Calculations on SnGe (space group P63mc) (+1% uniaxial strain along [0001]) with PBEsol+SOC yield a density of states N(E) averaged over approximately E_F ± 0.2 eV of 0.051 states/eV per atom. Calculations on ZnIn2SiO6 (space group R3) with DFT (r2SCAN) yield a static relative permittivity of 15. With HSE12s, we obtain for Ca2ZnSn (space group P4/mmm) a density of states N(E) averaged over approximately E_F ± 0.2 eV of 0.368 states/eV per atom and a mean Fermi velocity ⟨v_F⟩ of 7.448 10⁵ m/s. Calculations on TiSi4C5 (space group P3m1) with PET-MAD-S 1.6 (machine-learned potential) yield a C44 of 85.82 GPa, a ν (Hill average) of 0.235, a speed of sound (longitudinal, polycrystalline) of 10.44 km/s, a polycrystalline shear wave velocity of 6.147 km/s and a Debye temperature Θ_D from the average sound velocity of 915.0 K. With BLYP, we obtain for cubic perovskite cesium cadmium trichloride a lowest ω_opt(Γ) (< 0 if imaginary) of 47.28 1/cm. With DFT (PBEsol), we obtain for orthorhombic SrCu₂O₃ (space group Pmmn, orthorhombic) (-0.5% uniaxial strain along [001]) a lowest ω_opt(Γ) (< 0 if imaginary) of 31.93 1/cm. With SCAN, we obtain for MgSn2S2Se (space group I4/mmm) a heat of formation of -0.7 eV atom⁻¹. With hybrid DFT (HSE06), we obtain for rhombohedral Zr₂PdAl₃ (space group R3̄m, rhombohedral) (+1.5% uniaxial strain along [1-100]) a density of states N(E) averaged over approximately E_F ± 0.2 eV of 0.583 states/eV per atom, a strain energy per atom of 2.520 meV per atom and a σ (uniaxial, tension positive) of 3.192 GPa. Calculations on monoclinic AgHg₂InS₄ (space group Cm, monoclinic) with TPSS yield a theoretical electronic band gap of 0.0 eV. With rSCAN, we obtain for KGaGe (space group P63/mmc) a m_h* (harmonic average over directions) of 0.072 m_0. With DFT (PBEsol), we obtain for rhombohedral Ta₂V₃Nb (space group R3̄m, rhombohedral) a lowest ω_opt(Γ) (< 0 if imaginary) of 142.2 1/cm, a basal-plane ρ_e-ph at 300 K of 62.90 micro-ohm cm, a phonon-induced electrical resistivity in the c direction at 300 K of 45.63 micro-ohm cm, an EPC constant λ of 0.590 and a mean free path of electrons at 300 K of 2.251 nm. Calculations on BaMg3Te4 (space group Pm-3m) with MACE-MPA-0 (machine-learned potential) yield a heat of formation of -0.9 eV atom⁻¹.